DFT results

At the DFT (r2SCAN) level, LaSc3Al8 (R3m) shows a ΔEf of -0.5 eV per atom.
According to DFT (r2SCAN), Ca2Pd4P3 (I-4m2) has a ΔEf of -1.0 eV per atom.
According to DFT (r2SCAN), MgCoRhSn (F-43m) has a ΔEf of -0.3 eV per atom.
At the DFT (r2SCAN) level, Ca2Ni3CuGe4 (P-4m2) shows a ΔEf of -0.5 eV per atom.
At the DFT (r2SCAN) level, CeBe13 (Fm-3c) shows a ΔEf of -0.2 eV per atom.
According to DFT (r2SCAN), BaSc4S6 (Cmcm) has a ΔEf of -2.2 eV per atom.
At the r²SCAN+rVV10 level, C15H14BrNO (P1) shows a ΔEf of -0.1 eV per atom.
According to r²SCAN+rVV10, Na2InAlS4 (I-4) has a ΔEf of -1.2 eV per atom.
According to DFT (r2SCAN), Cu2InSn2 (C2/c) has a ΔEf of 0.1 eV per atom.
According to r²SCAN+U, Sr2CuF6 (Pba2) has a ΔEf of -3.4 eV per atom.
At the r²SCAN+rVV10 level, (H3O)Br·3H2O (P21) shows a ΔEf of -1.0 eV per atom.
According to r²SCAN+U, MgFeTiO4 (P4122) has a ΔEf of -2.7 eV per atom.
At the DFT (r2SCAN) level, K(HF)2(AsF6) (C2/m) shows a ΔEf of -2.3 eV per atom.
According to DFT (r2SCAN), Hf3Zr3FeAl2 (P-62m) has a ΔEf of -0.3 eV per atom.
At the DFT (r2SCAN) level, NbW3Be8 (P3m1) shows a ΔEf of -0.3 eV per atom.
At the DFT (r2SCAN) level, Sr2CaSbO6 (C2/m) shows a ΔEf of -2.5 eV per atom.
According to DFT (r2SCAN), Cs2Cu2CrS4 (P42/mcm) has a ΔEf of -1.0 eV per atom.
According to DFT (r2SCAN), Mg17IrAl11 (Cm) has a ΔEf of -0.1 eV per atom.
At the r²SCAN+U+rVV10 level, CsCdVBr6 (C2) shows a ΔEf of -1.2 eV per atom.
According to r²SCAN+U, MgCo5(P2O7)4 (P-1) has a ΔEf of -2.1 eV per atom.
At the DFT (r2SCAN) level, CaLa3Rh2Si6 (P6/mmm) shows a ΔEf of -0.9 eV per atom.
According to DFT (r2SCAN), CaNb2Ga4 (I4/mmm) has a ΔEf of -0.4 eV per atom.
According to DFT (r2SCAN), V6CoIr5 (C2/m) has a ΔEf of -0.5 eV per atom.
At the DFT (r2SCAN) level, Hf2IrGe2 (C2/m) shows a ΔEf of -0.8 eV per atom.
According to r²SCAN+rVV10, Ca6Sb2PS (P21/c) has a ΔEf of -1.4 eV per atom.
At the DFT (r2SCAN) level, Ta2FeRh9 (P4/mmm) shows a ΔEf of -0.5 eV per atom.
According to DFT (r2SCAN), Ba2Mg16Ag (R3m) has a ΔEf of -0.1 eV per atom.
According to DFT (r2SCAN), Y4Rh2Ir (R-3m) has a ΔEf of -0.8 eV per atom.
According to DFT (r2SCAN), CaNiCuSi (R3m) has a ΔEf of -0.4 eV per atom.
According to DFT (r2SCAN), MoNiB (Pnma) has a ΔEf of -0.4 eV per atom.
According to DFT (r2SCAN), arsenopyrite-type FeSbS has a ΔEf of -0.3 eV per atom.
At the DFT (r2SCAN) level, BaCaMgAl (F-43m) shows a ΔEf of -0.1 eV per atom.